Simulation summary

* Ba3Sr3Ca8 [C2/m, #12]: r²SCAN root-mean-square Fermi velocity 2.50 ×10⁵ m/s, ρ0λ product 62.4 ×10⁻¹⁶ Ω m², minimum plasma frequency 1.35 eV, largest principal value of ωp 1.57 eV, ρλ product along the best axis 51.3 ×10⁻¹⁶ Ω m², ρλ product along the least favorable axis 78.0 ×10⁻¹⁶ Ω m²
* Ca12AgZn6 [Im-3, #204]: r²SCAN root-mean-square Fermi velocity 2.68 ×10⁵ m/s, ρ0λ product 29.8 ×10⁻¹⁶ Ω m²